DFT results

O vacancy near the interface of HfO2/SiO2 on Si(110), 0.9 Å into the amorphous HfO2 from interface 2, the first interface of SiO2 with HfO2, at a site bonded to 3 Hf, Fermi level at the VBM of Si, against O2 molecules by DFT (r2SCAN) (remark: one site in one model; a lower structure may be missing; not checked against measurements) -> E_form(q = +2) 5.71 eV
decomposition of adsorbed CH3C(C)O to adsorbed CH3CO and adsorbed atomic carbon on the Co(0001) surface by RPBE//rev-vdW-DF2 -> barrier height from the adsorbed reactant to the transition state 0.94 eV
gaseous PCl2(NEt2), name: dichloro(diethylamino)phosphine by ωB97M-V without VV10//ωB97X-D3(BJ) (remark: not checked against measurements) -> static isotropic electronic polarizability α_iso 16.8 Å^3
amorphous phase of In-Ga-Zn-O with 1:3:6 cation stoichiometry, O atom (neighbours Ga at 1.90 Å (which has 3 O), Ga at 1.91 Å (4 O), Zn at 2.03 Å (4 O), Zn at 2.36 Å (4 O); 2.59 Å from the defect) at an O vacancy (charge +1; the missing O was bonded to 2 Ga and 1 Zn; nearest metals Ga at 1.7 Å, Ga at 1.7 Å, Zn at 2.0 Å, Zn at 3.1 Å and Zn at 3.5 Å) by HSE06 on r²SCAN geometries (remark: a learned potential made the glass; this form is never the stable one in HSE06) -> Ns↑ − Ns↓ in the atom's PAW sphere 0.010 electrons, spin-up minus spin-down p occupancy of the atom's PAW sphere 0.039 electrons
amorphous SiO2 with 4.1 OH per nm², surface O atom (bonded to Si, and to Hf of the adsorbate; 0.6 Å below the adsorbate-free surface's top heavy atom) beside reacted HfCp(NMe2)3 (turned into C11H24HfN3 (with H from the slab, on O)), coverage 0.69 per nm² by PBEsol ΔSCF on r²SCAN+rVV10 geometries (remark: its lab check passed, but had no case like this; one small patch, and a learned potential made the glass; the surface is metastable, as it has a lower form; other products may be lower) -> oxygen 1s ionisation energy referred to the adsorbate-free surface's vacuum level after calibration against a single measured line 536.33 eV, O 1s binding energy shift relative to the substrate peak -1.83 eV
amorphous phase of In-Ga-Zn-O with 5:1:6 cation stoichiometry, O atom (bonded to 1 In, 1 Ga and 1 Zn; 3.62 Å from the defect) at interstitial H (charge -1; as a hydroxyl; nearest metals Zn at 2.3 Å, In at 2.6 Å, In at 2.8 Å, Zn at 2.9 Å and In at 2.9 Å) by LAK on r²SCAN geometries (remark: such values missed their lab check; a learned potential made the glass; it may ionize in a larger cell; metals trap two of the electrons, and in HSE06 such forms are almost never as stable as charge +1) -> ¹⁷O quadrupole coupling C_Q (eQV_zz/h) 4.71 MHz
monoclinic zirconia (No. 14), C at an interstitial site (C_i), charge +3, spin 1/2, about C1 symmetry, nucleus: Zr with 7 O at 2.03 to 2.25 Å and 1 C at 2.65 Å, 2.65 Å from the atom with the most spin by PBEsol on HSE06 geometries (remark: this charge is never the stable one) -> spin-up minus spin-down electron count in the atom's Voronoi cell 0.013 electrons
the gas-phase dissociative electron attachment e⁻ + BH(NH3) → BH⁻ + NH3 by CCSD(T)//ωB97X-D3(BJ) (remark: not checked against measurements; a ground state's spin is unsure; spin-contaminated) -> thermochemical threshold at 0 K 0.42 eV
amorphous InGaZnO4 (cooled at 270 K/ps), O atom (bonded to 2 Ga and 2 Zn; 2.84 Å from the defect) at an O vacancy holding two H (charge 0; as two H on metals; the missing O was bonded to 3 Zn; nearest metals Zn at 1.6 Å, Zn at 2.1 Å, Zn at 2.3 Å, Zn at 3.1 Å and In at 3.7 Å) by HSE06 on r²SCAN geometries (remark: such values missed their lab check; a learned potential made the glass) -> ¹⁷O quadrupole coupling C_Q (eQV_zz/h) -2.91 MHz
splitting of chemisorbed MoOBr3 into adsorbed MoBr3 and an oxygen adatom on Si-terminated Mo3Si(110) by rev-vdW-DF2 -> dTS(Mo-O), breaking bond 2.55 angstrom, transition-state imaginary-mode wavenumber with immobile slab atoms, sign dropped 152 cm⁻¹, q_ads(TS), net Bader charge -2.00 e, zero-point vibrational energy correction to the forward reaction barrier -0.03 eV
polar o-Hf0.5Zr0.5O2 co-doped on the cation sublattice with Gd (3.12%) and Ta (3.12%), zero pressure, one Hf15Zr15GdTaO64 SQS by DFT (LDA) (remark: not checked against measurements) -> mean optical dielectric constant 5.34
gas-phase dissociation AsHMe⁺ → AsH + CH3⁺ by ωB97M-V//ωB97X-D3(BJ) (remark: not checked against measurements) -> dissociation energy D_0 3.82 eV
Ir(001)/P4mm-PbTiO3(001)/Ir(001) junction in short circuit, 17 cation planes thick, ending in TiO2, fcc Ir strained to fit the film, abrupt single-domain model by r²SCAN+rVV10 (remark: not checked against measurements) -> out-of-plane strain ε33 at the film's midplane (reference: bulk at the same in-plane lattice) -1.7 %, avg. out-of-plane polar cation–anion offset (bulk) 0.41 angstrom
hcp Zr (11-22)[1-100] symmetric tilt grain boundary by DFT-PBEsol (remark: not checked against measurements; a lower structure may exist; the work of separation may be too high; the boundary is a wide layer) -> separation work 3.59 J/m^2
bixbyite indium oxide, Zn interstitial migration, path: the lowest for long-range travel, charge +2 by DFT-PBEsol (remark: not checked against measurements) -> lowest principal value of the migration dipole tensor, P_saddle − ⟨P_ground⟩ with the ground state averaged over its orientations (positive when it dilates the lattice) -1.0 eV, ΔP2 (ΔP1 ≤ ΔP2 ≤ ΔP3), principal values of the saddle-point elastic dipole minus the orientation-averaged ground-state dipole, positive = expansive 8.2 eV, max. principal value of the migration dipole tensor, transition state minus orientational average of the ground state (> 0 for expansion) 9.7 eV
bare MgO(100), N atom (bonded to 2 C and Si, and to Mg of the surface) of intact adsorbed SiMe3(NMe2), coverage 0.71 per nm² by HSE06 ΔSCF on r²SCAN+rVV10 geometries (remark: its lab check passed, but had no case like this) -> nitrogen 1s ionisation energy referred to the adsorbate-free surface's vacuum level after calibration against a single measured line 403.76 eV